Simulation summary

At the r²SCAN+rVV10 level, the band of the antisymmetric deformation of CH3 bonded to N (the lower in wavenumber of 2 such; 2 modes per cell) at the reacting site before the step NMe2* → MeN=CH2* + H* (earlier: NMe2 is adsorbed alone) on Ru(0001) with no preadsorbed species (1.0 nm² supercell) (remark: not checked against measurements) shows an IIR per cell (E ⊥ surface) of 0.0 km/mol. According to r²SCAN+rVV10, a shorted capacitor of tetragonal (P4mm) KNbO3 (001) between Rh(001) electrodes (16 cation planes thick, ending in NbO2 below and KO above, fcc Rh strained to fit the film, abrupt single-domain model, polarized toward the top interface) (remark: not checked against measurements; sensitive to the k-mesh; a band edge is near the Fermi level in r2SCAN+rVV10, so carriers may spill into the film) has an Ez in the film (+z along the out-of-plane polarization) of -0.4 MV/cm. At the DFT-r2SCAN level, the complex formed by a nitrogen self-interstitial and scandium incorporated on the gallium sublattice (Nᵢ–Sc_Ga) in alpha-gallium nitride (charge +1, Cs symmetry, local vibrational mode: the 2nd highest of 2, in a phonon gap) shows a KE(defect N)/KE(mode) of 0.34, a normalised kinetic energy distribution (KED) weight in the mode for a neighbouring N atom 1.26 Å away from the defect's N of 0.34, a kinetic energy fraction of the mode localized on a Sc neighbor at 2.10 Å from the defect N of 0.09, a kinetic energy fraction of the mode localized on a Ga neighbor at 1.91 Å from the defect N of 0.07 and a polar angle θ of the displacement relative to c (defect N) of 50 degrees. According to HISS, bismuth incorporated on the titanium sublattice (Bi_Ti) in anatase (titanium dioxide) (overall spin moment 0 μB when the defect charge is +1, 1 μB when it is 0) (remark: one charge is never the lowest (negative U); such barriers missed their lab check, and real ones can be far lower) has an electron capture barrier Eb (classical, CCD, initial charge state q = +1) of 0.02 eV and an electron capture barrier from Marcus theory (initial charge state +1) of 0.02 eV. According to HISS + one-dimensional multiphonon theory with HSE06 coupling, the complex formed by hydrogen at an interstitial site and yttrium incorporated on the hafnium sublattice (Hᵢ–Y_Hf) in monoclinic hafnia (net magnetization 1 μB (q = -1), 0 μB (q = -2), metastable geometry for q = -2) (remark: one charge is never the lowest (negative U); a lower electronic state was found; the pair isn't bound at some charges; such values missed their lab check badly, and real capture can be far faster) has a direct MPE electron capture cross section at 300 K (initial charge -1) of 4e-19 cm². At the TASK on r²SCAN geometries level, bulk GaSb (F-43m) in which Si substitutes for 6.25% of the Sb (N_Si = 1.1×10²¹ cm⁻³) (neutral dopant repeated periodically, cell clamped at the dopant-free r2SCAN+rVV10 lattice, SO coupling ignored) (remark: not checked against measurements) shows an energy difference between the valence band edge and the Fermi level (Ev − EF) of 0.408 eV and a height of the conduction-band minimum (CBM) above the Fermi energy of 1.317 eV. According to DFT-HSE06, interstitial H near the amorphous Al₂O₃/β-Ga₂O₃(-201) interface (0.2 Å into the β-Ga2O3 from interface 1, bonded to 1 O at charge +1, bonded to 3 Al at charge -1) (remark: one site in one model; one charge is only metastable; includes a wider rearrangement of the stack; not converged with the cell's size; this method missed its lab check) has a (+1/-1) charge transition level above the a-Al₂O₃ VBM of 3.62 eV and a trap level (+1/-1) below EC of a-Al₂O₃ of 1.82 eV. According to RPBE//r²SCAN+rVV10, the ligand transfer F* + BCl3 → Cl* + BFCl2, which hands Cl to a top Al atom (originally bonded to 5 F; already with 1 Cl in place of as many F) on 5-fold site of α-AlF₃(01-12) (surface unit cell of 1.92 nm²) (remark: not checked against measurements; other bonds change too) has an adsorption energy of the unreacted molecule (negative = exothermic) of 0.52 eV.